(111) surface of silicon with one H atop every top-layer Si atom, etch step (*Si)SiCl3 + HF(g) + H2O(g) → *SiH + H2O(g) + SiCl3F(g) (HF breaking the last Si-Si back bond, with H2O as the proton's relay), 1.15 nm² surface cell; r²SCAN+rVV10 (remark: the saddle covers only a later part of the step); change in zero-point energy from the adsorbed state to the transition state -0.03 eV; zero-point energy correction to the transition-state energy, relative to the separated reactants 0.12 eV
α-cristobalite SiO2(101) with single silanols (one OH per surface Si) at 4.9 per nm², reaction O-SiMe3* + ZrCp(NMe2)3 → O-Zr(C5H5)(NMe2)2* + SiMe3(NMe2) (inhibitor's displacement; following O-H* + SiMe3(NMe2) → O-SiMe3* + HNMe2; the grafted Si is bonded to one O of the surface), 1.63 nm² surface cell; r²SCAN+rVV10; ΔE_ZPE of the intrinsic activation barrier (adsorbed state → TS) -0.04 eV; zero-point energy correction to the transition-state energy relative to the separated reactants -0.04 eV; change in zero-point energy on adsorption, before reaction 0.00 eV; change in zero-point energy from the separated reactants to the separated products 0.00 eV
hydrogen-passivated silicon (001) 2×1 surface at +1.5% strain parallel to the surface, reaction Ge (second layer) + Si (top layer) → Ge (top layer) + Si (second layer) (direct exchange between the top two layers; the two bonded atoms swap places directly, with no adatom or vacancy to help), 2.44 nm² surface cell; r²SCAN+rVV10 (remark: a bare dimer is flat rather than buckled in some state; on this stretched face a flat dimer may be lower); zero-point energy correction to the activation energy -0.09 eV; zero-point energy correction to the reaction energy -0.01 eV